DFT results

Compound; System; Functional; Distance from the Br atom to its nearest neighbour, In (charge +2) [Å]; Displacement of the Br atom from the lattice site (charge +2) [Å]
indium(III) arsenide; Br atom occupying an As lattice site; DD-RSH-CAM; 2.90; 0.05